Simulation summary

- Mg4AuCu (I422), Mn substituting for Cu, 1 in 4: r2SCAN (remark: doubtful) net spin magnetisation per cell 3.658 μ_B
- orthorhombic PdLa2Ca (Pnma), (1 1 0)-oriented surface, film 9.0 angstroms in thickness: r2SCAN DOS near EF (about ±0.2 eV) 1.197 states/eV per atom
- tetragonal Al2GaInP4 (I-42m): LDA theoretical largest energy gap near the Fermi level 1.561 eV, theoretical energy separation between the highest filled and lowest empty states 1.561 eV
- triclinic Sn8Si7C (P1), neutral missing Si atom (site 3 of 7), 32-site supercell: HSE06 DOS near EF (about ±0.4 eV) 0.139 states/eV per atom
- wolframite-type TaInO4, Zn replacing Ta, 1 out of 4: optB88-vdW net spin magnetisation per cell 3 μ_B, largest local spin magnetic moment μ_spin 0.757 μ_B
- orthorhombic Sn2PbTe3 (Immm), (1 0 0)-oriented surface, film 4.5 angstroms in thickness: WC theoretical bandgap energy 0.9 eV
- monoclinic Pt2Nb3Ti2Ta (C2): PBEsol R(589 nm) 69.09 %, RI at 589 nm 3.582, extinction coefficient κ (λ = 589 nm) 5.035, RI at 193 nm 1.396, extinction coefficient κ (λ = 193 nm) 2.703
- orthorhombic NbBi3O7 (C222_1), neutral missing O atom (site 3 of 5), 44-site supercell: HISS theoretical energy separation between the highest filled and lowest empty states 1.571 eV
- Ga2PAs (P21/m), (010) surface, 5.9 Å film: HSE06 ⟨dNN⟩ 2.343 angstrom, slab thickness d between the centres of the outermost atoms 4.438 angstrom, minimum atomic pair distance r_min 2.285 angstrom
- trigonal Pt2Sn2TaSe10 (P-3m1), neutral Sn-on-Pt antisite, 45-site supercell: rVV10 DOS near EF (about ±0.4 eV) 0.283 states/eV per atom
- rhombohedral Co6Nb4Ta3 (R-3m): r2SCAN (remark: without LO-TO splitting) top zone-centre optical mode 310 1/cm
- tetragonal AlAg3Au4 (P4/mmm), (1 1 0)-oriented surface, film 6.3 angstroms in thickness: r2SCAN ⟨dNN⟩ 2.760 angstrom, slab thickness d between the centres of the outermost atoms 4.681 angstrom, minimum atomic pair distance r_min 2.598 angstrom
- Sc2In3 (P4/m), (110) surface, 10.0 Å film: r2SCAN+SOC work function 3.5 eV
- tetragonal ordered MgS0.8Se0.2 (I4/mmm): HSE06 theoretical minimum direct band gap 3.671 eV, mh* (harmonic average over directions) 0.471 m₀
- tetragonal NiPtFe2 (I4/mmm), neutral missing Pt atom, 32-site supercell: PBEsol (remark: doubtful) net spin magnetisation per cell 50.81 μ_B
- tetragonal NiMo2Ti3 (P4/mmm), neutral missing Ni atom, relative to the pure elements, supercell of 24 atoms: r2SCAN+rVV10 ΔEf 2.4 eV
- tetragonal Al2Te3 (I4_1md), neutral missing Te atom (2-fold site), 40-atom host supercell, Te-rich regime: LDA ΔEf 2.3 eV
- rhombohedral Y8Sb3Te4S (R-3m), Sn replacing Sb, 1 out of 6: r2SCAN ΔE_sub 0.8 eV
- Nb3Ni5Sb5 (C2), Mo substituting for Nb (site 1 of 2), 1 in 6: HSE06 theoretical largest energy gap near the Fermi level 0.550 eV, theoretical energy separation between the highest filled and lowest empty states 0.000 eV
- Ag2AsSe3 (Imm2), (010) surface, 6.0 Å film: BLYP theoretical bandgap energy 0.0 eV
- monoclinic Hg2CdS3 (Cc), Se replacing S (site 3 of 3), 1 out of 18: r2SCAN+D3(BJ) ΔE_sub 0.1 eV
- monoclinic V2Ti3N4 (C2/m), (0 0 1)-oriented surface, film 12.4 angstroms in thickness: r2SCAN+D3(BJ)-ATM E_surf 3.0 J/m2
- tetragonal Rh4WMg3 (I4/mmm), (1 0 0)-oriented surface, film 8.7 angstroms in thickness: r2SCAN+D3(BJ)-ATM DOS near EF (about ±0.2 eV) 0.459 states/eV per atom
- tetragonal ordered Mg0.5Zn0.5Sc (P4/mmm), neutral interstitial O atom, relative to the pure elements, supercell of 32 atoms: r2SCAN ΔEf -5.3 eV
- rhombohedral Al4InAs4Sb (R3m), (11-20)-oriented surface, film 4.1 angstroms in thickness: HISS theoretical minimum direct band gap 2.780 eV
- monoclinic Hg2CdZnTe4 (Cm): PET-OMAD-S (machine-learned potential) formation energy from the elements -0.3 eV atom⁻¹
- tetragonal CuNiSc (I4mm), (1 1 0)-oriented surface, film 9.0 angstroms in thickness: PBEsol+DMFT max. long-lived d moment (PM state) 0.072 μ_B, largest equal-time local magnetic moment of any d shell 0.983 μ_B, quasiparticle mass renormalization 1.115
- Sc4InC2S (P-6m2), neutral N interstitial, 32-atom cell: HSE06 DOS near EF (about ±0.4 eV) 0.202 states/eV per atom
- rhombohedral IrSr4O6 (R-3c), As replacing O, 1 out of 24: PBEsol net spin magnetisation per cell 2.996 μ_B, largest local spin magnetic moment μ_spin 0.475 μ_B
- Y2Pd6In (P-3m1): r2SCAN mean atomic volume 19 Å³/atom
- orthorhombic PtScGe (Pnma), (0 0 1)-oriented surface, film 7.4 angstroms in thickness: HSE03 (remark: doubtful: it includes the strain energy of another functional's geometry) E_surf 1.8 J/m2
- ScCo (Pm-3m), Al substituting for Co, 1 in 16: LDA (remark: doubtful: the moment doesn't fit the electron count, so bands are partly filled on this k-mesh) net spin magnetisation per cell 0.546 μ_B, largest local spin magnetic moment μ_spin 0.201 μ_B